Formula & Space group & Case & Method & Remark & Result \\
\hline
Ir(111)-(2×2) with 0.25 ML of O in fcc sites & - & Cl atom (bonded to W; Cl-W 2.26 Å; one of 2 alike) of intact adsorbed WCl5, θ = 0.98 nm⁻² & RPBE ΔSCF on r²SCAN+rVV10 geometries & not checked against measurements; a bond of the surface opens & core-level Cl 2p3/2 binding-energy shift (relative to Cl bonded to H in gaseous HCl, after adding the adsorbate-free surface's work function) -3.76 eV \\
orthorhombic HfO$_{2}$ & No. 29 & Be replacing Hf, growth conditions chosen to minimise the dopant's formation energy, chemical potentials of -4.85 eV (Be) and -9.15 eV (Hf) referenced to the elements & r²SCAN with HSE06 band edges & not checked against measurements & formation energy with Fermi level at valence band top (charge 0) 4.26 eV; formation energy with Fermi level at valence band top (charge -2) 7.11 eV; formation energy with Fermi level in mid gap 1.02 eV \\
gaseous InH(NH2)⁺ & - & cation of: amidohydridoindium & ωB97M-V//ωB97X-D3(BJ) & a structure keeps a stray imaginary mode & ground-state spin multiplicity 1 \\
CH$_{3}$NH$_{2}$(a) → CH$_{3}$(a) + NH$_{2}$(a), IrAl(110), Al/Ir termination & - & - & harmonic transition-state theory on rev-vdW-DF2 & this method missed its lab check on barriers & log10 of the forward rate constant in s⁻¹ (200 °C) -7.5; log10 of the forward rate constant in s⁻¹ (300 °C) -3.6; log10 of the forward rate constant in s⁻¹ (400 °C) -0.9; log10 of the backward rate constant in s⁻¹ (300 °C, per site at unit coverages) -5.2; log10 of the reaction probability per collision from the gas (300 °C) -11.3 \\
interstitial H in amorphous In-Ga-Zn oxide (In:Ga:Zn = 3:1:2) & - & 168-atom sample no. 4, Fermi level at the conduction band minimum, against ½H2 & HSE06 (relaxed in HSE06) & a learned potential made the glass; the activation energy is too high, to judge by measurements & lowest formation energy plus long-range migration barrier (charge +1) -0.10 eV \\
(OH + H)/Si(100)-(2×1) with one pair on every dimer and all pairs oriented alike along the row & - & band of the antisymmetric C-H stretch of CH3 bonded to Si (6 modes per cell) at the reacting site after the step O-H* + SiMe3(NMe2) → O-SiMe3* + HNMe2, 1.2 nm² per periodic cell & rev-vdW-DF2 & the product may have lower forms & mean length of the stretching bonds 1.103 Å \\
non-crystalline Al$_{2}$O$_{3}$ with 7.2 surface OH groups per square nanometer & - & MoCl5 adsorbed on a full inhibitor layer of butylphosphonic acid (bound by BuPO3H2 + OH* → PC4H10O3* + H2O; 5.4 per nm²), lateral cell area 1.11 nm², under 10 Pa of gas & transition-state theory on optB88-vdW//r²SCAN+rVV10 & not checked against measurements; one patch of a glass that a learned potential made; the reference layer relaxed to a lower form; the slab has a lower form; with estimated vibrations & log10 of the equilibrium fractional coverage by the intact molecule, ignoring reactions (400 °C) -8.4 \\
3C-SiC & - & vacancy–O defect pair (Va$_{Si}$–O$_{C}$), 3C polytype, charge -1, spin 1/2, about Cs symmetry, nucleus: Si with 4 C at 1.88 to 1.89 Å, 4.63 Å from the atom with the most spin, mean of 2 alike & PBEsol on HSE06 geometries & not a gapped ground state in this method & net spin on the atom (in its Voronoi cell) 0.003 electrons \\
sinoite (Si$_{2}$N$_{2}$O) & - & vacancy–C defect pair (Va$_{O}$–C$_{N}$), charge state +1 & r2SCAN & such values missed their lab check; the frozen core may make Si's shifts 10 to 20% too large & initial-state Si 2p binding-energy shift from the perfect crystal (one atom 1.3 Å from the defect's centre) -0.07 eV; initial-state Si 2p binding-energy shift from the perfect crystal (mean over 2 atoms 2.6 Å from the defect's centre) -0.19 eV; initial-state Si 2p binding-energy shift from the perfect crystal (one atom 3.5 Å from the defect's centre) 1.45 eV; initial-state Si 2p binding-energy shift from the perfect crystal (one atom 4.2 Å from the defect's centre) 0.86 eV; initial-state Si 2p binding-energy shift from the perfect crystal (one atom 4.8 Å from the defect's centre) 0.86 eV \\
freestanding Hf$_{0.5}$Zr$_{0.5}$O$_{2}$ membrane with (111) faces and 3 cation layers, derived from the monoclinic P21/c polymorph & - & hafnium planes alternating with zirconium planes, each surface having 4 oxygen atom(s) per 49 Å² cell replaced with 2 fluorine atoms apiece & r²SCAN+rVV10 & not checked against measurements & mean bond length in cation layer 1 (counted from the surface, mean of both faces) 2.093 Å; mean bond length in cation layer 2 (counted from the surface, mean of both faces) 2.135 Å \\
a-InGaZnO (In:Ga:Zn = 1:3:2) & - & O atom (bonded to 2 Ga and 1 Zn at 1.87 to 1.96 Å), pristine structure from quench run 2 & LAK on r²SCAN geometries & such values missed their lab check; a learned potential made the glass & quadrupole coupling C_Q of ¹⁷O 5.11 MHz \\
AlSb & - & RTA solution of the Boltzmann transport equation at 300 K & PBEsol (partly with r²SCAN force constants) + Boltzmann transport (3- and 4-phonon and isotope scattering) & - & phonon frequency (below which 10% of the heat is carried) 0.45 THz; phonon frequency (below which 50% of the heat is carried) 1.3 THz; phonon frequency (below which 90% of the heat is carried) 2.8 THz \\
amorphous HfO$_{2}$ on an amorphous Al$_{2}$O$_{3}$ substrate & - & Hf atom (bonded to 6 O at 1.99 to 2.61 Å; 3.7 Å from the defect's centre; 0.6 Å into the amorphous HfO2 from the interface) at an O vacancy (charge +1; spin moment 1 μB; 4.1 Å into the amorphous HfO2 from the interface) in a stack & r²SCAN ΔSCF on HSE06 geometries & atoms' shifts narrowly missed their lab check; one small model of the interface; the mean of any spin-split line; includes a wider rearrangement of the stack; includes a move of the unpaired electrons, which photoemission may not show; the frozen core made Hf's shifts 21% too large in test molecules & core-level Hf 4f binding-energy shift (relative to the same atom without the defect) -0.65 eV \\
hexagonal YPtAs & No. 194 & r²SCAN geometry & LAK & - & ballistic conductance per area (across the (0001) plane) 0.271 ×10¹⁵ S/m²; ballistic conductance per area (across the (10-10) plane) 0.183 ×10¹⁵ S/m²; ballistic conductance per area (across the (11-20) plane) 0.178 ×10¹⁵ S/m²; ballistic conductance per area (across the (10-11) plane) 0.193 ×10¹⁵ S/m² \\
gaseous TeO2Br2 & - & name: dibromodioxotellurium & ωB97X-D3(BJ) & - & Hirshfeld charge on the Te atom 0.74 e; Hirshfeld charge on each O atom -0.37 e; Hirshfeld charge on each Br atom -0.01 e \\
a-In-Zn-O (cation ratio In:Zn = 1:1) & - & O atom (bonded to 3 In and 1 Zn; to 2 In and 1 Zn without the defect; 3.68 Å from the defect) at interstitial H (charge +1; as a hydroxyl; nearest metals In at 2.6 Å, Zn at 2.6 Å, In at 2.7 Å, In at 2.9 Å and In at 3.0 Å) & HSE06 on r²SCAN geometries & such values missed their lab check; a learned potential made the glass; includes a lasting rearrangement of the glass & quadrupole coupling C_Q of ¹⁷O 2.92 MHz \\
low-density a-InGaZnO$_{4}$ (ρ = 5.53 g/cm³) & - & Zn atom (bonded to 4 O; to 5 O without the defect; 3.78 Å from the defect) at interstitial H (charge -1; as a hydroxyl; nearest metals Zn at 2.3 Å, In at 2.6 Å, Zn at 2.9 Å, In at 2.9 Å and Ga at 2.9 Å) & r2SCAN & not checked against measurements; a learned potential made the glass; metals trap two of the electrons, and in HSE06 such forms are almost never as stable as charge +1; without the cell's charged background, about 0.2 eV higher per unit of positive charge; with the core hole its sign may differ & initial-state Zn 1s binding-energy shift (relative to its element's mean in the defect-free film) 0.12 eV; initial-state Zn 1s binding-energy shift (relative to the same atom without the defect) 0.23 eV \\
β-Si3N4 & P63/m & Ti on Si's site next to a vacancy of N, charge -3, spin 1, on the N site with 3 Si at a mean 1.74 Å, about Cs symmetry, nucleus: Si with 4 N at 1.71 to 1.75 Å, 5.14 Å from the atom with the most spin, mean of 2 alike & PBEsol on HSE06 geometries & the ground state is unsure & net spin on the atom (in its Voronoi cell) 0.005 electrons \\
Si at the coincidence interface of Al(111) with Ti-terminated TiN(111) & - & substituting on the most open Al site, one solute atom per 0.90 nm², matched at 13:12 surface cells, rotated by 16.1°, TiN strained by -1.7% and -1.7% & r2SCAN & not checked against measurements; an idealized interface, with no sites tried inside the TiN & segregation energy from a substitutional site in bulk Al (negative if bound) -0.63 eV \\
amorphous Ga-Zn oxide (Ga:Zn = 1:1) & - & Ga atom (bonded to 5 O at 1.86 to 2.06 Å), defect-free, quenched sample 2 & HSE06 on r²SCAN geometries & such values missed their lab check; a learned potential made the glass & quadrupole coupling C_Q of ⁷¹Ga 24.7 MHz \\
hexagonal La$_{2}$O$_{3}$ & No. 164 & vacant La site, total magnetization (μB): 1 for q = 0, 0 for q = -1, metastable minimum for q = -1 & HSE06 & the same atoms are lower as another defect; the host also self-traps holes; from an extrapolated curve; such barriers missed their lab check, and real ones can be far lower & classical capture barrier from the configuration-coordinate curves (hole capture at charge -1) 0.01 eV; Marcus capture barrier (hole capture at charge -1) 0.02 eV \\
clean TiN(100) & - & reaction Hf(NMe2)4 → Hf(NMe2)3* + NMe2* (Hf(NMe2)4 = tetrakis(dimethylamido)hafnium), lateral cell area 1.16 nm², under 10 Pa of gas & transition-state theory on r²SCAN+rVV10 & this method missed its lab check on sticking probabilities; crowded by its periodic images; with estimated vibrations & log10 of the prefactor of the reaction from the adsorbed state in s⁻¹ (250 °C) 12.3; log10 of the rate constant of the reaction from the adsorbed state in s⁻¹ (250 °C) 0.9 \\
W(110) (clean) vs. a-SiO$_{2}$ (4.1 OH nm⁻²) & - & initial uptake of HfCl4 after the inhibitor 1-hexyne (100 Pa; a layer with a one-molecule gap in each cell wherever it stays), precursor partial pressure 10 Pa & transition-state theory on r²SCAN+rVV10 (no better than guessing on published processes) & this method missed its lab check on sticking probabilities; first steps on ideal surfaces, not a film's selectivity; one patch of a glass that a learned potential made; the slab has a lower form; this approach missed its lab check on selectivity; uptake on W(110) is rough & log10 of the uptake rate on W(110) over that on SiO2 (150 °C) -15.4 \\
near-interfacial V_O in an amorphous Al$_{2}$O$_{3}$/InGaZn$_{4}$O$_{7}$ bilayer, both layers amorphous & - & 6.4 Å into the amorphous InGaZn4O7 from interface 1, total charge +1, reaction: H in the O vacancy → the vacancy + H on a nearby anion & HSE06 + transition-state theory with a kT/h prefactor & one path at one site in one model; the products have a lower arrangement; not checked against measurements & log10 of the zero-point-corrected reverse rate per second (at 125 °C) 0.3; log10 of the zero-point-corrected reverse rate per second (at 400 °C) 5.7 \\
gas-phase dissociative ionization e⁻ + AsMe3 → AsMe2 + CH3⁺ + 2 e⁻ & - & - & CCSD(T)//ωB97X-D3(BJ) & not checked against measurements & thermochemical threshold energy at 0 K 12.55 eV \\
SiH$_{3}$SiHSiH$_{3}$(ads) on the mixed Si–Ti termination of C54-TiSi$_{2}$(131) (unit cell edges a < b < c) & - & - & rev-vdW-DF2 & this method missed its lab check & formation energy (against SiH4(g) and H2(g)) -2.46 eV \\
gaseous SnCl4(AsH3) & - & - & PBE0-D3(BJ) & - & Sn-Cl distance (centre to ligand) 2.293 Å; Sn-As distance (centre to ligand) 3.695 Å; intrinsic atomic orbital charge on the central Sn 1.29 e; Bader charge on the central Sn 2.07 e \\
amorphous Ta2O5 with 4.7 OH per nm² & - & reaction [C2H5O]* + Hf(NMe2)4 → NMe2* + [C2H5O]Hf(NMe2)3 (Hf(NMe2)4 = tetrakis(dimethylamido)hafnium) at a full inhibitor layer of ethanol (bound by EtOH + OH* → C2H5O* + H2O; 4.7 per nm²), 1.27 nm² cell, gas at 10 Pa & transition-state theory on ωB97M-V//r²SCAN+rVV10 & not checked against measurements; in the adsorbed product the ligand only bridges to the surface; one patch of a glass that a learned potential made; the slab has a lower form; with estimated vibrations & log10 of the rate constant of desorption of the gaseous product in s⁻¹ (250 °C) 11.2 \\
model native oxide of Cu: Cu$_{2}$O(100), bridging OH coverage 5.6 per nm² & - & reaction O-H* + Ru(EtCp)(dmpd) → O-Ru(dmpd)* + EtCpH (Ru(EtCp)(dmpd) = (2,4-dimethylpentadienyl)(ethylcyclopentadienyl)ruthenium), in-plane cell area 1.43 nm² & r²SCAN+rVV10 & this method missed its lab check on barriers; a higher saddle may lie on the way & transition-state energy (relative to the separated reactants) 0.64 eV \\
the product complex of the gas-phase protolysis MoH2Cp2 + N2H4 → MoH2(NH2NH)Cp + CpH & - & singlet & r²SCAN-D4//ωB97X-D3(BJ) & not checked against measurements & enthalpy at 298 K relative to the separated reactants 69.2 kJ/mol \\
gas-phase dissociative electron attachment e⁻ + TiMe4 → TiMe3 + CH3⁻ & - & - & PBE0-D3(BJ)//ωB97X-D3(BJ) & not checked against measurements & thermochemical threshold energy at 0 K 2.68 eV \\
c-BN & - & interstitial H atom, most stable configuration of each charge state & HSE06 & a charge isn't stable at this strain; not checked against measurements & transition level above the valence band top at a hydrostatic volume change of -1.5% (+1/0) 4.002 eV; transition level above the valence band top at -2% biaxial strain in the (001) plane in the most favourable orientation (+1/0) 4.005 eV \\